First-principles data

BaRhPtGe2 in I-4m2 | r²SCAN | enthalpy of formation -0.79 eV per atom